{"formula": "I2 stacking fault on (0001) in a random wurtzite Al0.5In0.5N alloy", "case": "no solute enrichment or depletion", "xc": "HSE06 on r2SCAN geometries", "remark": "the same calculation in r2SCAN missed its lab check; one plane may not have kept its fault", "fault energy γ [mJ/m²]": 106}
{"formula": "InP", "sg": "F-43m", "case": "twin lamella three spacings thick on (111), both faces together", "xc": "r²SCAN", "remark": "not checked against measurements", "planar fault energy [mJ/m²]": 18.8, "unrelaxed fault energy [mJ/m²]": 19.3}
{"formula": "hexagonal Ga1 N1", "sg": "P63mc", "case": "(0001) intrinsic stacking fault with ...ABABCACA... stacking, electron concentration 10×10²⁰ cm⁻³", "xc": "PBEsol on r2SCAN geometries", "remark": "not checked against measurements", "planar fault energy [mJ/m²]": 27.7}
{"formula": "cubic Au", "sg": "Fm-3m", "case": "intrinsic stacking fault (ISF) on (111), 2% biaxial tensile strain in the plane", "xc": "LDA on r2SCAN geometries", "remark": "not checked against measurements", "planar fault energy [mJ/m²]": 78.3}